{"compound": "non-polar orthorhombic (Pbcn) Hf0.5Zr0.5O2 with Al on 12.5% of the cation sites and Ta on 12.5% of the cation sites", "system": "stress-free, one quasi-random Hf12Zr12Al4Ta4O64 cell", "method": "r²SCAN+rVV10", "average AIM (Bader) charge of Al [e]": 2.60, "average AIM (Bader) charge of Hf [e]": 2.73, "average AIM (Bader) charge of Zr [e]": 2.70, "average AIM (Bader) charge of Ta [e]": 3.04, "average AIM (Bader) charge of O [e]": -1.37}
{"compound": "substitutional Mo at a site 1.8 Å below the Ir(100) surface", "method": "BEEF-vdW on rescaled rev-vdW-DF2 geometries", "remark": "the same calculation in rev-vdW-DF2 missed its lab check on pure metals; the real surface reconstructs, unlike this one", "E_sub (Mo replacing Ir, solid Mo and Ir as references) [eV]": -1.36, "segregation energy ΔE_seg referenced to a like site 3.8 Å beneath the surface (negative values favour this site) [eV]": -0.43}
{"compound": "amorphous In-Ga-Zn oxide (In:Ga:Zn = 4:2:3)", "system": "O atom (bonded to 1 In and 3 Zn; 3.72 Å from the defect) at an O vacancy holding one H (charge +1; as H on metal; the missing O was bonded to 1 In, 1 Ga and 1 Zn; nearest metals Ga at 1.9 Å, Zn at 2.3 Å, In at 2.6 Å, Zn at 3.0 Å and In at 3.5 Å)", "method": "DFT (r2SCAN)", "remark": "not checked against measurements; a learned potential made the glass; without the cell's charged background, about 0.2 eV higher per unit of positive charge; with the core hole its sign may differ", "O 1s binding energy shift without final-state effects, relative to the O average in the defect-free film [eV]": 0.06, "ΔE_B(O 1s, initial state) with respect to the same site in the defect-free cell [eV]": 0.09}
{"compound": "H-covered Si(111) with one H adsorbed on each first-layer Si atom", "system": "recoil ejection of H from the surface, outermost H atom with 1 H-Si bond to the surface, recoil along the outward surface normal, 1.15 nm² cell, 0 K", "method": "r²SCAN molecular dynamics", "remark": "this method missed its lab check on differences between elements' cohesive energies", "threshold energy for recoil ejection [eV]": 3.55, "E_th(recoil)/E_removal(frozen atoms)": 1.01}